First-principles data

When Pd2 Rh1 Sr6 [#14] is calculated with r²SCAN, the shortest Sr–Rh distance is 2.85 Å and the shortest Sr–Pd distance is 3.08 Å.
When Mo1 Si6 V2 [#21] is calculated with r²SCAN, the rigidity modulus is 166 GPa, the modulus of elasticity is 389 GPa, the lateral contraction ratio ν is 0.17, the crystal density is 5.28 g/cm^3, the modulus of hydrostatic compression is 196 GPa and the AU is 0.03.
When CdGa2Se3S [P1] is calculated with r2SCAN+rVV10 shifted to the HSE06 gap, the theoretical E_onset − Eg is 0.05 eV, the direct absorption edge (α = 10 μm⁻¹) is 3.59 eV, the 589 nm absorption coefficient due to k-conserving transitions is 0.00 per μm and the ideal solar conversion efficiency of a 0.5 micron thick PV cell without phonon-assisted absorption is 9.1 %.
When Zr2CoAs2 [P63/mmc] is calculated with r²SCAN, the 4p-projected electron count per As site in the occupied bands is 3.8 and the occupied As 4p band center relative to the Fermi level is -4.35 eV.
When Na1 O5 Pa1 Ti1 [#15] is calculated with r2SCAN shifted to the HSE06 gap, the index of refraction at 15° to the a-axis for a wavelength of 589 nm is 1.86, the refractive index for 589 nm light polarised parallel to the b-axis is 1.89 and the n (λ = 589 nm, E at 12° to c) is 1.89.
When C2 Hf4 In1 Sn1 [#187] is calculated with r²SCAN, the average interband ε₂ between 800 and 2500 nm is 27.
We ran r²SCAN on Ag4 Al2 Ba3 [#12] (remark: metallic, and in good metals electrons carry most of the heat) and found that its Pugh's ratio B/G is 2.98, its longitudinal sound velocity vL is 2.94 km s⁻¹, its transverse sound velocity is 1.41 km s⁻¹, its mean acoustic wave velocity is 1.59 km s⁻¹, its Debye temp. is 153 K and its κL,min is 0.34 W/m-K.
When Pt2 Rh2 Zr7 [#44] is calculated with r²SCAN, the imaginary part of the interband dielectric function at 0.5 eV is 105, the imaginary part of the interband dielectric function at 0.75 eV is 62, the imaginary part of the interband dielectric function at 1 eV is 44, the imaginary part of the interband dielectric function at 1.25 eV is 38, the imaginary part of the interband dielectric function at 1.5 eV is 29 and the imaginary part of the interband dielectric function at 2 eV is 21.
We ran r²SCAN on La2 O1 Sc2 Si2 [#139] and found that its rigidity modulus is 56.1 GPa, its modulus of elasticity is 137 GPa, its lateral contraction ratio ν is 0.22, its crystal density is 4.82 g/cm^3, its modulus of hydrostatic compression is 80.8 GPa and its AU is 0.36.
We ran r2SCAN+U+rVV10 shifted to the HSE06 gap on Cd1 Cl6 In2 Mn1 [#148] and found that its direct absorption edge (α = 1 μm⁻¹) is 4.35 eV, its theoretical E_onset − Eg is 0.77 eV, its direct absorption edge (α = 10 μm⁻¹) is 4.48 eV, its 589 nm absorption coefficient due to k-conserving transitions is 0.00 per μm and its ideal solar conversion efficiency of a 0.5 micron thick PV cell without phonon-assisted absorption is 0.0 %.
When Cd2 Gd1 Yb1 [#225] is calculated with r²SCAN, the imaginary part of the interband dielectric function at 3 eV is 8.4 and the imaginary part of the interband dielectric function at 5 eV is 4.7.
We ran HSE on CaFe2AmO6 [P21] and found that its theoretical Eg is 2.2 eV.
We ran r²SCAN on Ca3Zn2 [P42/mnm] and found that its free-carrier plasma energy without interband screening is 2.39 eV, its unscreened plasma energy (minimum over polarisation directions) is 2.14 eV, its lowest plasmon energy is 10.50 eV, its Q_LSP (−ε′/ε″) at 633 nm is 1.6, its solar absorptance of an opaque sample is 27 % and its visible light transmittance of a 10 nm film is 48 %.
We ran r2SCAN+U on Cr1 O6 V2 [#5] and found that its spontaneous magnetization is 0.40 T.
We ran r2SCAN+rVV10 on Ir2 La4 Se1 [#166] and found that its shortest La–Ir distance is 2.83 Å and its shortest La–Se distance is 3.15 Å.
We ran r²SCAN on BaRh6As4 [P-6m2] and found that its plasma frequency ωp is 3.18 eV, its Fermi velocity vF (rms) is 3.70 ×10⁵ m/s, its product of resistivity and mean free path is 18.9 ×10⁻¹⁶ Ω m², its lowest plasma frequency ωp is 3.15 eV, its highest plasma frequency ωp in any direction is 3.24 eV and its product of resistivity and electron mean free path along the most favourable axis is 18.2 ×10⁻¹⁶ Ω m².
When Ba3 Cl1 H5 [#63] is calculated with r²SCAN, the conduction-band effective mass is 1.30 m₀.
We ran r²SCAN on In2 Mg1 Y3 [#123] and found that its average partial charge on yttrium by Bader partitioning is 1.30 e, its average partial charge on magnesium by Bader partitioning is -0.62 e and its average partial charge on indium by Bader partitioning is -1.64 e.
When SrMg2In4Al [R-3m] is calculated with r²SCAN, the CIE L* is 91, the a* value is -1, the CIELAB yellow-blue coordinate b* is 2 and the chroma in the CIE L*a*b* colour space is 2.
When Ba2 Se3 Y1 [#164] is calculated with r2SCAN+rVV10, the formation energy is -2.2 eV/atom.
We ran r²SCAN on Ge1 P3 [#166] and found that its rigidity modulus is 37.9 GPa, its modulus of elasticity is 91.8 GPa, its lateral contraction ratio ν is 0.21, its crystal density is 3.78 g/cm^3, its modulus of hydrostatic compression is 42.4 GPa and its AU is 2.1.
We ran r²SCAN on SrMg2Zn [Cmcm] and found that its shortest Mg–Zn distance is 2.81 Å and its shortest Sr–Zn distance is 3.26 Å.
We ran r2SCAN+rVV10 on F4 O2 Rb1 Tc1 [#113] and found that its theoretical smallest direct band-gap energy Eg,dir is 2.95 eV.
When Ag2 Cu1 Ga8 [#71] is calculated with r²SCAN, the partial DOS of Cu 3d states at EF per eV and Cu atom is 0.088, the partial DOS of Ag 4d states at EF per eV and Ag atom is 0.064, the partial DOS of Ga 4s states at EF per eV and Ga atom is 0.084 and the partial DOS of Ga 4p states at EF per eV and Ga atom is 0.27.